PBEsol on rescaled r2SCAN geometries predicts that Cl trapped at a vacancy of Mo in MoP (space group P-6m2) (Cl next to 2 Mo and 6 P) (remark: not checked against measurements) has a ZPE-uncorrected E_bind(Cl_i–vacancy) with attraction taken as positive of 3.71 eV and a vacancy trap binding energy for the chlorine interstitial (attraction positive, r2SCAN ZPVE included) of 3.73 eV.

RPBE//r2SCAN+rVV10 predicts that the reaction O-InMe2* + OH → O-InMe(OH)* + Me (ligand's substitution by a radical; following O-H* + InMe3 → O-InMe2* + CH4; the grafted In is bonded to one O and one OH of the surface) on hydroxylated In2O3 (bixbyite) (111), 3.4 bridging OH/nm^2 (1.78 nm² simulation cell) (remark: not checked against measurements; other bonds change too) has a reaction energy from separated reactants to separated products of -1.28 eV and an energy of desorption of the gaseous product of -0.11 eV.

ωB97X-D3(BJ) predicts that the gas-phase protolysis Ti(CH3O)2Br2 + CH3OH → Ti(CH3O)3Br + HBr has a distance between the newly bonded Ti and O atoms in the first product of 1.77 Å, a Ti–O Mayer bond order in the first product (new bond) of 1.05, a Hirshfeld stockholder charge on the first product's titanium atom of 0.58 e, a new H–Br bond length in the second product of 1.42 Å and a Mayer bond order (MBO) of the newly formed H–Br bond in the second product of 0.99.

optB86b-vdW on r2SCAN geometries gives Li solute in intermetallic OsAl (space group Pm-3m) (chemical potentials bounded by the elemental phases or spontaneous vacancy formation, competing compounds not considered) (remark: the same calculation in r2SCAN missed its lab check; this route is in doubt) an activation energy for Os-vacancy-mediated diffusion at equilibrium under Os-rich conditions, referenced to the most stable site of 3.94 eV, an activation energy for Al-vacancy-mediated diffusion at equilibrium under Os-rich conditions, referenced to the most stable site of 6.22 eV, an activation energy for Os-vacancy-mediated diffusion at equilibrium under Al-rich conditions, referenced to the most stable site of 3.20 eV and an activation energy for Al-vacancy-mediated diffusion at equilibrium under Al-rich conditions, referenced to the most stable site of 8.43 eV.

rev-vdW-DF2//r2SCAN+rVV10 predicts that the reaction CCTBA → CO* + C11H10Co2O5* (dissociative adsorption) on W(110) surface, no adsorbates or surface termination groups (1.13 nm² simulation cell) (remark: not checked against measurements; a bond of the adsorbed molecule has already changed) has a reactant adsorption energy (negative if bound) of -7.70 eV.

rev-vdW-DF2 on r2SCAN+rVV10 geometries gives the reaction Zr-O + H2 → Zr-H + H-O of one molecule with one Zr-O bond in amorphous Zr2Al2O7 (at one 2.12 Å bond picked for a low transition state, with the attacked Zr bonded to 6 O, and the leaving O to 2 Al and 1 Zr at angles of 108° and 130° to the bond) (remark: the same calculation in r2SCAN+rVV10 missed its lab check on reaction energies; a learned potential made the glass; other bonds change too; the search is unsure in glasses with a metal; the attacked bond doesn't fully break) an energy of the product minus that of the free molecule plus the empty glass of 1.13 eV.

PBE0-D3(BJ)/SMD//B3LYP-D4 predicts that the breaking by OH⁻ in the presence of N(CH3)4⁺, in water, of the Si-Si bond of an edge SiHF-Si on a ten-atom silicon cage capped with H (a (100)-face cluster model of silicon) (3 extra explicit H2O, [preassociated etchant] = 1 M, associative mechanism) (remark: this method missed its lab check) has a Gibbs free energy of association of the separated reactants into the reactant complex at 25 °C of 20.9 kJ/mol, a G_rel of the 1st intermediate (adduct, T = 25 °C, referenced to separated reactants) of -19.4 kJ/mol, a free energy of intermediate 2, with the bond cleaved and a new group on the centre, relative to the isolated reactants at 25 °C of -24.5 kJ/mol, a Gibbs free energy of TS3 (H transfer) relative to the separated reactants at 25 °C of -21.2 kJ/mol and a product-complex free energy at 25 °C, referenced to the free reactants of -88.7 kJ/mol.

r2SCAN ΔSCF on r2SCAN+rVV10 geometries predicts that a surface Hf atom (bonded to 6 O, and to Cl of the adsorbate; 1.3 Å below the adsorbate-free surface's top heavy atom; one of 4 alike) beside reacted SiMeCl3 (split into CH3Cl2Si (on Hf and O) and Cl (on Hf)) on clean monoclinic HfO2(-111) surface (coverage 0.76 × 10¹⁴ cm⁻²) (remark: its lab check passed, but had no case like this; its calibration, in a metal, may not carry over; other products may be lower; less sure for a transition metal in a compound) has an EB(Hf 4f7/2) (adsorbate-free surface E_vac = 0, calibrated to one experimental line) of 21.71 eV.

r2SCAN meta-GGA gives an O atom (bonded to 2 In and 2 Zn; 3.22 Å from the defect) (the lower in coupling of 2 such) at an O vacancy holding two H (charge 0; as two H on metals; the missing O was bonded to 2 In and 1 Zn; nearest metals Zn at 2.0 Å, In at 2.1 Å, Zn at 2.9 Å, In at 3.1 Å and Zn at 3.4 Å) in amorphous In-Ga-Zn-O (In:Ga:Zn = 2:1:2) (remark: such values missed their lab check; a learned potential made the glass; includes a lasting rearrangement of the glass) a ¹⁷O quadrupole coupling C_Q (eQV_zz/h) of 3.20 MHz and an EFG asymmetry parameter η of 0.03.

harmonic transition-state theory on rev-vdW-DF2 predicts that the reaction Zr(C2H4)CpCl2* → ZrCpCl2* + C2H4* on Al-terminated D023-ZrAl3(110) (remark: this method missed its lab check on barriers) has a log10 of the forward rate constant in s⁻¹ at 200 °C of 11.9, a log10 of the forward rate constant in s⁻¹ at 300 °C of 12.0, a log10 of the forward rate constant in s⁻¹ at 400 °C of 12.1 and a log10 of the site-normalized backward rate constant in s⁻¹ at unit coverages, 300 °C of 8.0.

RPBE + defect scattering theory gives interstitial C next to a vacancy of Al in Al8Mo3 (space group C2/m) (vacancy on the 4i Al site whose nearest neighbor is Al at 2.68 Å, cell with β = 101°) (remark: not checked against measurements; only the initial slope, as a whole at.% may add far less; may not be converged with the cell's size; it's magnetic in only some functionals) a direction-averaged residual resistivity per atomic percent in the dilute limit of 4940 μΩ cm per at.%.

r2SCAN meta-GGA gives a hafnium–magnesium defect pair (HfSi–MgSi) in β-Si3N4 (defect charge of -2) (remark: such values missed their lab check) an initial-state N 1s core-level shift ΔEB with respect to the perfect crystal for the atom at 1.2 Å from the defect centre of -2.92 eV, an initial-state N 1s core-level shift ΔEB with respect to the perfect crystal for the atom at 1.8 Å from the defect centre of -1.75 eV, an initial-state contribution to the N 1s XPS binding-energy shift from the pristine crystal, averaged over 2 atoms 2.7 Å from the defect centre of -1.73 eV, an initial-state Si 2p core-level shift ΔEB with respect to the perfect crystal for the atom at 2.8 Å from the defect centre of -1.66 eV, an initial-state contribution to the N 1s XPS binding-energy shift from the pristine crystal, averaged over 2 atoms 2.9 Å from the defect centre of -2.58 eV and an initial-state contribution to the Si 2p XPS binding-energy shift from the pristine crystal, averaged over 2 atoms 3.2 Å from the defect centre of -1.39 eV.

r2SCAN meta-GGA gives a tantalum atom occupying an aluminum lattice site (TaAl) in corundum (Al2O3) (M_tot = 0 μ_B at q = +2, M_tot = 1 μ_B at q = +1) (remark: such barriers missed their lab check, and real ones can be far lower) a Marcus barrier height for electron trapping at the defect with charge +2 of 1.05 eV, a classical hole capture barrier at charge +1 from the configuration coordinate diagram of 1.52 eV and a Marcus-theory energy barrier to hole capture, initial charge +1 of 1.34 eV.

PBEsol ΔSCF on r2SCAN geometries predicts that an aluminum–germanium defect pair (AlC–GeC) in C (space group Fd-3m) (charge +1, atom: Al with 9 C at 1.77 to 2.18 Å and 1 Ge at 2.25 Å, part of the defect) (remark: such values missed their lab check, which had only other elements; one k-point can split like atoms by about 0.3 eV) has an Al 2p binding energy minus that of aluminum substituting for carbon in charge state -1 of 4.90 eV.

binary-encounter-Bethe (BEB) theory on G0W0 levels//ωB97X-D3(BJ) gives gaseous NI3 (name: nitrogen triiodide) (remark: this method missed its lab check) a maximum total electron-impact ionization cross section of 18.4 Å².

r2SCAN+rVV10 with HSE06 band edges + a hydrogenic model with r2SCAN's band mass gives a chlorine atom occupying a selenium lattice site (ClSe) in magnesium zinc selenide (MgZnSe2) (space group P-4m2) (ordered alloy) (remark: the host's gap may be too narrow; this method missed its lab check) an E(+/0) - E_VBM of 2.90 eV and a donor ionization energy (+/0) of 0.04 eV.

DFT (PBEsol) gives the band of the symmetric Si-Cl stretch of Cl bonded to Si (one mode per cell) at the reacting site after the step O-H* + Si(nPr)Cl3 → O-SiCl3* + C3H8 on SiO2(101) (α-cristobalite, 4.9 single silanols/nm²) (slab model with a cell area of 1.6 nm²) (remark: the product may have lower forms) a mean bond length ⟨r⟩ of the stretching bonds of 2.031 Å.

transition-state theory on r2SCAN+rVV10 predicts that one H2 molecule in glassy GeO2 (at one cell's bottleneck, in a ring of 9 Ge and 9 O atoms, centred 2.29 Å from the nearest atom of the undisturbed glass, closest contact H to O 2.42 Å) (remark: not checked against measurements; a learned potential made the glass; the top is approximate, as no saddle converged; uncertain by an order of magnitude or more; a real film may be far more permeable) has a cell-specific log10 permeability (mol/(m s Pa), dilute gas, T = 25 °C) of -17.2, a cell-specific log10 permeability (mol/(m s Pa), dilute gas, T = 200 °C) of -15.4 and a cell-specific log10 permeability (mol/(m s Pa), dilute gas, T = 400 °C) of -14.5.

transition-state theory on HSE06-D3(BJ)//r2SCAN+rVV10 predicts that the reaction Zn(C2H5)2(g) → ZnC2H5* + C2H5* (dissociative adsorption) at the two atoms of one dimer (bare As and bare As) on adsorbate-free GaAs(001)-β2(2×4) (top-layer dimer, 2.55 nm² cell) (remark: r2SCAN+rVV10 missed its lab check on barriers) has a base-10 logarithm of the rate constant (s⁻¹) at 400 °C, with the adsorbed state as the initial state of 3.4, a base-10 logarithm of the rate constant (s⁻¹) at 550 °C, with the adsorbed state as the initial state of 5.2 and a base-10 logarithm of the rate constant (s⁻¹) at 700 °C, with the adsorbed state as the initial state of 6.4.

rev-vdW-DF2 gives CH3Cl adsorbed on Mo/Si-terminated tetragonal MoSi2(110) a d(Cl_ads–Mo_surf), shortest of 2.61 Å, an intramolecular C–H bond length of the adsorbed species of 1.09 Å and an intramolecular C–Cl bond length of the adsorbed species of 1.82 Å.

PBEsol on r2SCAN geometries gives a tin atom occupying a silicon lattice site (SnSi) in iridium silicide (IrSi) (space group Pnma) (chemical potentials bounded by the elemental phases or spontaneous vacancy formation, competing compounds not considered) (remark: not checked against measurements) a heat of solution of bulk tin at the Ir-rich limit of 0.05 eV and a heat of solution of bulk tin at the Si-rich limit of 1.51 eV.

HSE06 hybrid DFT gives a gallium–scandium defect pair (GaMg–ScMg) in magnesium oxide (MgO) (charge -1, spin 1/2, about C2v symmetry, nucleus: Sc with 6 O at 2.15 to 2.32 Å, part of the defect and with the most spin) (remark: transition-metal guests' couplings missed their lab check; the orbital term is left out, and may be large) an a_iso(⁴⁵Sc) of -94.6 MHz and an axial ⁴⁵Sc HFC parameter b (A∥ = A_iso + 2b) of -35.5 MHz.

ωB97M-V/SMD//B3LYP-D4 gives the third transition state in the aqueous cleavage of the Si-O bond of Si(CH3)F2-OSiH3 (a cluster model of a low-k organosilicate) by water (helped by H3PO4) (3 further explicit waters, etchant at 1 mol/L, associative path; at this point: Si-O breaks and H transfer) a WBI of the Si–O bond to the leaving group of 0.44, an intrinsic atomic orbital partial charge on the central silicon atom of 1.87 e and a partial charge on the leaving oxygen from intrinsic atomic orbital analysis of -0.96 e.

LC-ωPBE-D3(BJ)/SMD//B3LYP-D4 gives Si-N bond breaking by F⁻(aq) in SiCN modeled as a Si(OH)3-N(CH3)SiH3 cluster (3 additional explicit H₂O, etchant at 1 mol L⁻¹, associative reaction path) (remark: this method missed its lab check) a Gibbs energy ΔG at 25 °C of the third intermediate (an adduct) referenced to infinitely separated reactants of 42.3 kJ/mol, a Gibbs free energy change at 25 °C on going from the separated reactants to transition state 4 (breaking of the Si-N bond) of 48.5 kJ/mol and a product-complex free energy at 25 °C, referenced to the free reactants of 1.1 kJ/mol.